Calculated properties

O solute at the fcc Ir Σ3 (112)[11̄0] STGB, interstitial occupancy, solute areal density of 1.38×10¹⁴ cm⁻² / LAK + Landauer transport (remark: the same calculation in r2SCAN missed its lab check on pure metals' clean boundaries; may not be converged) / segregation-induced change in GB specific resistance -0.014 fΩ m² / Sharvin-corrected specific resistance 0.589 fΩ m² / mean probability of electron backscattering at the interface 53.6 % / G/A (Landauer) 0.9104 ×10¹⁵ S/m²
orthorhombic IrSi (iridium monosilicide) [Pnma, orthorhombic], vacancy-assisted Li migration, Si sublattice, paired with V_Si, lattice parameters b < a < c / optB86b-vdW on r2SCAN geometries (remark: not checked against measurements) / vacancy–solute binding energy, positive for attraction 0.17 eV
Li+Hf co-substituted rocksalt AlN (cation-site fractions: 12.5% Li, 25% Hf), fully relaxed Al₃₀Hf₁₂Li₆N₄₈ supercell, one special quasi-random structure / LDA (remark: not checked against measurements) / a-axis lattice parameter 4.200 Å
pristine Al(111), C atom (in C6H5CoO; bonded to H, 2 C and Co; one of 5 alike) of the adsorbed product of the step CoCp(CO)2 → Co(C5H5)(CO)* + CO*, at a coverage of 0.91/nm² / PBEsol ΔSCF on r2SCAN+rVV10 geometries (remark: its lab check passed, but had no case like this; the product may have lower forms; a charge-transfer final state, so the main line may lie higher) / C 1s binding energy (referenced to the Fermi level, calibrated to one measured line) 285.01 eV
a-Ga-Zn-O (cation ratio Ga:Zn = 1:2), Ga atom (neighbours O at 1.83, 1.90 and 1.91 Å; nearest metal Ga at 3.12 Å; 1.72 Å from the defect) with the most spin in its sphere at an O vacancy holding one H (charge 0; as H on metal; the missing O was bonded to 3 Ga; nearest metals Ga at 1.7 Å, Ga at 1.9 Å, Ga at 2.3 Å, Zn at 3.4 Å and Zn at 3.7 Å) / r²SCAN (remark: a learned potential made the glass; it may ionize in a larger cell; this form is never the stable one in HSE06) / spin-up minus spin-down s-electron count in the atomic PAW sphere 0.153 electrons / atomic p spin population (PAW sphere) 0.100 electrons / spin-up minus spin-down d occupation in the atom's PAW sphere 0.002 electrons
orthorhombic HfO₂ (hafnium oxide) [Pca2₁, orthorhombic], Al-Al pair (Al_{Hf}–Al_{Hf}), charge -1, spin 1/2, about C1 symmetry, nucleus: Hf with 7 O at 2.05 to 2.31 Å, 3.56 Å from the atom with the most spin / HSE06 (remark: this charge is never the stable one; the electron may be partly the host's own) / N↑ − N↓ in the atom's Voronoi cell 0.000 electrons
C dangling bond (backed by three C, a C on a Si site of the top layer) with added CH3 near the interface of SiO2 on the polar faces of 4H-SiC (model 4), at a depth of 1.1 Å in 4H-SiC, measured from interface 1 between its Si face (0001) and SiO₂ / HISS (remark: one site in one model; the site was built around H, so may be tight; a lower structure may be missing; its depth differs with its charge; not checked against measurements) / EB vs. free CH₃ radical, positive if bound, constant charge 0 2.80 eV / binding energy (positive if bound) relative to a free CH3 radical (Fermi level at the VBM of 4H-SiC) 1.13 eV / binding energy (positive if bound) relative to a free CH3 radical (Fermi level at mid-gap of 4H-SiC) 2.80 eV / binding energy (positive if bound) relative to a free CH3 radical (Fermi level at the CBM of 4H-SiC) 2.80 eV
N diffusing outward at the Si-terminated (112) surface of WSi₂ (tetragonal), adsorbed nitrogen at 9.7 atoms per nm² (8 per cell), only the most loosely bound atom below the surface, moving from its most favorable site between 2.15 and 4.3 Å deep to the most favorable one at most 2.15 Å deep / RPBE on rescaled rev-vdW-DF2 geometries (remark: not checked against measurements; the layer reconstructs the surface, and other reconstructions may be lower) / overall activation energy (no ZPE) 0.76 eV
luzonite Ga₀.₇₅Al₀.₂₅As, interstitial Mo atom, ordered alloy / HSE06 (remark: a lower state may be missing; less sure for a partly filled d or f shell; this method missed its lab check) / double donor level (+2/+1) above Ev 0.40 eV / double donor level (+2/+1) below Ec 1.28 eV / donor level (+1/0) above Ev 0.88 eV / donor level (+1/0) below Ec 0.79 eV
zinc-blende indium phosphide, vacancy-Sn pair (V_{P}–Sn_{In}), charge state 0 / r²SCAN (remark: such values missed their lab check, which had only other elements; one k-point can split like atoms by about 0.3 eV) / initial-state In 3d core-level binding-energy shift relative to the perfect crystal, averaged over 2 atoms 2.8 Å from the defect center 0.26 eV / initial-state P 2p core-level binding energy shift relative to the pristine crystal for an atom 3.2 Å from the defect center 0.04 eV / initial-state P 2p core-level binding-energy shift relative to the perfect crystal, averaged over 2 atoms 3.3 Å from the defect center -0.01 eV / initial-state In 3d core-level binding energy shift relative to the pristine crystal for an atom 3.3 Å from the defect center 0.73 eV / initial-state P 2p core-level binding-energy shift relative to the perfect crystal, averaged over 2 atoms 4.0 Å from the defect center 0.11 eV / phosphorus 2p initial-state chemical shift in binding energy, referenced to the perfect lattice and averaged over the 2 atoms in the lower-valued of 2 distinct sets lying 4.3 Å from the centre of the defect -0.08 eV
gaseous Si(OMe)3(OtBu), name: (tert-butoxy)trimethoxysilane / binary-encounter-Bethe (BEB) theory on Hartree-Fock orbitals with an ωB97M-V threshold (remark: this method missed its lab check) / total electron-impact ionization cross section at the peak 26.3 Å²
wurtzite gallium nitride, Li-Li pair (Liᵢ–Li_{Ga}), charge +1, spin 1, about Cs symmetry, nucleus: Li with 3 N at 1.96 to 2.04 Å, 1 Li at 2.09 Å and 4 Ga at 2.43 to 2.63 Å, part of the defect, 1.96 Å from the atom with the most spin / PBEsol on HSE06 geometries / ⁷Li isotropic hyperfine coupling constant 1.53 MHz / ⁷Li dipolar hyperfine coupling T (A∥ = a_iso + 2T) 1.24 MHz / CQ(⁷Li) -0.24 MHz / N↑ − N↓ in the atom's Voronoi cell 0.019 electrons